Computed values

amorphous InGaZnO4, O atom (neighbours Zn at 1.86 Å (which has 3 O), Ga at 1.87 Å (4 O), Ga at 1.91 Å (4 O); 2.46 Å from the defect) at an O vacancy (charge 0; the missing O was bonded to 2 Ga and 2 Zn; nearest metals Ga at 1.4 Å, Zn at 1.6 Å, Zn at 2.3 Å, Ga at 2.4 Å and Zn at 3.5 Å); HSE06 on r²SCAN geometries (remark: such values missed their lab check; a learned potential made the glass); NQCC C_Q for ¹⁷O: 5.15 MHz; asymmetry parameter η of the electric field gradient tensor: 0.11
amorphous mixed oxide of indium, gallium and zinc in the atomic proportions 1:1:2, O atom (bonded to 2 In and 2 Zn; 2.36 Å from the defect) at interstitial H (charge -1; as H on metal; nearest metals In at 1.8 Å, In at 1.9 Å, Zn at 2.2 Å, Zn at 2.9 Å and Zn at 3.2 Å); DFT-r2SCAN (remark: such values missed their lab check; a learned potential made the glass; usually not the lowest form at this charge; includes a lasting rearrangement of the glass); NQCC C_Q for ¹⁷O: 2.48 MHz; asymmetry parameter η of the electric field gradient tensor: 0.79
amorphous gallium-zinc oxide (5:1 Ga:Zn), O atom (bonded to 2 Ga and 1 Zn; 3.50 Å from the defect) at an O vacancy (charge +2; the missing O was bonded to 3 Ga; nearest metals Ga at 2.3 Å, Ga at 2.3 Å, Ga at 2.6 Å, Ga at 2.8 Å and Ga at 3.5 Å); HSE06 on r²SCAN geometries (remark: such values missed their lab check; a learned potential made the glass); NQCC C_Q for ¹⁷O: 6.00 MHz
amorphous In-Ga-Zn oxide (In:Ga:Zn = 1:1:4), O atom (bonded to 1 Ga and 3 Zn; 3.81 Å from the defect) at an O vacancy holding one H (charge -1; as H on metal; the missing O was bonded to 4 Zn; nearest metals Zn at 1.9 Å, Zn at 2.1 Å, Zn at 2.1 Å, Zn at 2.8 Å and Zn at 3.0 Å); HSE06 on r²SCAN geometries (remark: such values missed their lab check; a learned potential made the glass; it may ionize in a larger cell; metals trap two of the electrons, and in HSE06 such forms are almost never as stable as charge +1); NQCC C_Q for ¹⁷O: -1.54 MHz
amorphous In2O3, O atom (bonded to 3 In; 2.97 Å from the defect) at an O vacancy (charge +2; the missing O was bonded to 4 In; nearest metals In at 2.5 Å, In at 2.6 Å, In at 2.6 Å, In at 2.8 Å and In at 3.3 Å); HSE06 on r²SCAN geometries (remark: such values missed their lab check; a learned potential made the glass); NQCC C_Q for ¹⁷O: 3.74 MHz
amorphous Ga-Zn oxide (Ga:Zn = 1:1), O atom (bonded to 3 Ga; 2.82 Å from the defect) at interstitial H (charge -1; as H on metal; nearest metals Zn at 1.6 Å, Ga at 2.2 Å, Ga at 2.4 Å, Ga at 2.9 Å and Ga at 3.0 Å); LAK on r²SCAN geometries (remark: such values missed their lab check; a learned potential made the glass; usually not the lowest form at this charge); NQCC C_Q for ¹⁷O: 6.12 MHz
amorphous indium-zinc oxide (1:2 In:Zn), O atom (bonded to 1 In and 3 Zn; 2.55 Å from the defect) at interstitial H (charge -1; as H on metal; nearest metals Zn at 1.7 Å, Zn at 1.7 Å, Zn at 1.8 Å, Zn at 2.8 Å and In at 3.2 Å); DFT-r2SCAN (remark: such values missed their lab check; a learned potential made the glass; it may ionize in a larger cell; usually not the lowest form at this charge); NQCC C_Q for ¹⁷O: 1.34 MHz; asymmetry parameter η of the electric field gradient tensor: 0.49
amorphous mixed oxide of indium, gallium and zinc in the atomic proportions 2:1:1, O atom (bonded to 2 In and 1 Zn; 2.34 Å from the defect) at interstitial H (charge +1; as a hydroxyl; nearest metals Zn at 2.4 Å, Ga at 2.5 Å, In at 2.7 Å, Zn at 2.8 Å and Ga at 3.1 Å); LAK on r²SCAN geometries (remark: such values missed their lab check; a learned potential made the glass); NQCC C_Q for ¹⁷O: 2.46 MHz
amorphous indium-gallium oxide (3:1 In:Ga), O atom (bonded to 1 In and 2 Ga; 2.83 Å from the defect) at an O vacancy holding one H (charge +1; as H on metal; the missing O was bonded to 2 In and 2 Ga; nearest metals Ga at 2.0 Å, In at 2.1 Å, Ga at 2.3 Å, In at 2.7 Å and Ga at 3.3 Å); HSE06 on r²SCAN geometries (remark: such values missed their lab check; a learned potential made the glass); NQCC C_Q for ¹⁷O: 5.02 MHz
amorphous mixed oxide of indium, gallium and zinc in the atomic proportions 5:1:3, O atom (bonded to 1 Ga and 2 Zn; 2.49 Å from the defect) at interstitial H (charge +1; as a hydroxyl; nearest metals Zn at 2.4 Å, In at 2.7 Å, Ga at 2.8 Å, In at 2.8 Å and Zn at 3.0 Å); LAK on r²SCAN geometries (remark: such values missed their lab check; a learned potential made the glass); NQCC C_Q for ¹⁷O: 4.25 MHz
amorphous In-Ga-Zn oxide (In:Ga:Zn = 4:2:3), O atom (bonded to 2 In and 1 Ga at 1.88 to 2.22 Å), defect-free, quenched sample 5; r²SCAN with semicore states (remark: such values missed their lab check; a learned potential made the glass); NQCC C_Q for ¹⁷O: 5.20 MHz
amorphous mixed oxide of indium, gallium and zinc in the atomic proportions 1:3:6, O atom (neighbours Ga at 1.79 Å (which has 4 O), Ga at 1.79 Å (4 O), Zn at 2.39 Å (5 O); 2.58 Å from the defect) at an O vacancy holding one H (charge +1; as H on metal; the missing O was bonded to 1 Ga and 3 Zn; nearest metals Zn at 1.8 Å, Zn at 1.9 Å, Zn at 2.3 Å, Ga at 2.8 Å and Zn at 3.3 Å); LAK on r²SCAN geometries (remark: such values missed their lab check; a learned potential made the glass); NQCC C_Q for ¹⁷O: -3.76 MHz; asymmetry parameter η of the electric field gradient tensor: 0.84
amorphous mixed oxide of indium, gallium and zinc in the atomic proportions 3:1:2, O atom (bonded to 4 In; 3.99 Å from the defect) at an O vacancy (charge 0; the missing O was bonded to 2 In and 1 Ga; nearest metals In at 1.5 Å, In at 1.6 Å, Ga at 2.9 Å, Ga at 3.1 Å and In at 3.4 Å); LAK on r²SCAN geometries (remark: such values missed their lab check; a learned potential made the glass; it may ionize in a larger cell; includes a lasting rearrangement of the glass; the sign means little, as η is near 1); NQCC C_Q for ¹⁷O: -1.66 MHz
amorphous Ga-Zn oxide (Ga:Zn = 2:1), O atom (bonded to 3 Ga; 2.75 Å from the defect) at interstitial H (charge -1; as a hydroxyl; nearest metals Ga at 2.4 Å, Zn at 2.4 Å, Ga at 2.7 Å, Ga at 2.9 Å and Ga at 2.9 Å); DFT-r2SCAN (remark: such values missed their lab check; a learned potential made the glass; metals trap two of the electrons, and in HSE06 such forms are almost never as stable as charge +1; includes a lasting rearrangement of the glass); NQCC C_Q for ¹⁷O: 4.82 MHz; asymmetry parameter η of the electric field gradient tensor: 0.31